Computed values

crystal	system	method	remark	standard Gibbs free energy change at 25 °C [kJ mol⁻¹]
aqueous conversion of C6H8NO6⁻ (singlet, protonated at amine N and carboxyl O) to C6H8NO6⁻ (singlet, closed by a hydrogen bond from an acidic OH to another of its oxygens, protonated at carboxyl O ×2)	ligand, in any protonation state: nitrilotriacetate	r2SCAN-D4/SMD//B3LYP-D4 with no outer waters	not checked against measurements	0.1